Simulation summary

## free pair of neutral mercury and bismuth atoms, lowest-energy state found, with respect to the isolated atoms
scalar-relativistic ωB97M-V results
remark: not checked against measurements
pair potential V(r) at r = 0.45 Å: 8520.4 eV
pair potential V(r) at r = 0.5 Å: 5971.5 eV
pair potential V(r) at r = 0.6 Å: 3197.3 eV
pair potential V(r) at r = 0.7 Å: 1838.5 eV
pair potential V(r) at r = 0.8 Å: 1098.3 eV
pair potential V(r) at r = 0.9 Å: 678.1 eV

## an isolated pair of neutral S and Ni atoms, lowest electronic state found, relative to the separate atoms
scalar-relativistic r²SCAN results
remark: not checked against measurements
pair potential V(r) at r = 1.1 Å: 31.93 eV
pair potential V(r) at r = 1.2 Å: 18.48 eV
pair potential V(r) at r = 1.3 Å: 9.777 eV
pair potential V(r) at r = 1.4 Å: 4.107 eV
pair potential V(r) at r = 1.5 Å: 0.477 eV
pair potential V(r) at r = 1.6 Å: -1.761 eV

## an isolated pair of neutral Kr and Rh atoms, lowest electronic state found, relative to the separate atoms
scalar-relativistic CCSD(T) results
remark: not checked against measurements; less sure, as one determinant describes the pair poorly
pair potential V(r) at r = 2.6 Å: 0.053 eV

## an isolated pair of neutral H and B atoms, lowest electronic state found, relative to the separate atoms
scalar-relativistic LDA results
remark: not checked against measurements
pair potential V(r) at r = 0.6 Å: 10.90 eV
pair potential V(r) at r = 0.7 Å: 4.279 eV
pair potential V(r) at r = 0.8 Å: 0.424 eV
pair potential V(r) at r = 0.9 Å: -1.791 eV
pair potential V(r) at r = 1 Å: -3.013 eV

## an isolated pair of neutral H and Xe atoms, lowest electronic state found, relative to the separate atoms
scalar-relativistic MP2 results
remark: not checked against measurements
pair potential V(r) at r = 1.2 Å: 7.350 eV
pair potential V(r) at r = 1.3 Å: 5.249 eV
pair potential V(r) at r = 1.4 Å: 3.802 eV
pair potential V(r) at r = 1.5 Å: 2.800 eV
pair potential V(r) at r = 1.6 Å: 2.093 eV
pair potential V(r) at r = 1.8 Å: 1.206 eV

## free pair of neutral ruthenium and palladium atoms, lowest-energy state found, with respect to the isolated atoms
scalar-relativistic CCSD(T) results
remark: not checked against measurements
pair potential V(r) at r = 0.4 Å: 5562.2 eV
pair potential V(r) at r = 0.45 Å: 3952.1 eV
pair potential V(r) at r = 0.5 Å: 2906.7 eV
pair potential V(r) at r = 0.6 Å: 1660.4 eV
pair potential V(r) at r = 0.7 Å: 965.4 eV
pair potential V(r) at r = 0.8 Å: 555.2 eV

## free pair of neutral beryllium and silver atoms, lowest-energy state found, with respect to the isolated atoms
scalar-relativistic LDA results
remark: not checked against measurements
pair potential V(r) at r = 1.5 Å: 1.568 eV
pair potential V(r) at r = 1.6 Å: 0.193 eV
pair potential V(r) at r = 1.8 Å: -1.268 eV
pair potential V(r) at r = 2 Å: -1.766 eV

## an isolated pair of neutral V and Ba atoms, lowest electronic state found, relative to the separate atoms
scalar-relativistic Hartree-Fock results
remark: not checked against measurements
pair potential V(r) at r = 0.7 Å: 650.7 eV
pair potential V(r) at r = 0.8 Å: 414.1 eV
pair potential V(r) at r = 0.9 Å: 273.4 eV
pair potential V(r) at r = 1 Å: 179.3 eV
pair potential V(r) at r = 1.1 Å: 118.4 eV
pair potential V(r) at r = 1.2 Å: 80.57 eV